r²SCAN gives a (001)-oriented surface of CaCu6Ge2 [No. 123] a surface energy γ of 1.1 J m-2.